r2SCAN predicts that Hf₂SiN₄ (Fd-3m, No. 227) (+3% biaxial strain parallel to (111)) has a V/N of 11.9 Å³/atom.

rev-vdW-DF2 predicts that WMoSe₂Te₂ (P3m1, No. 156) (-1% biaxial strain parallel to (0001)) has a V/N of 22.6 Å³/atom.

PBE gives Cs₂SrGeI₆ (P4/mmm, No. 123) (pressure: 1.5 GPa) a V/N of 45.3 Å³/atom.

r2SCAN predicts that SnGe₂Te₃ (Cm, No. 8) has a V/N of 29.7 Å³/atom.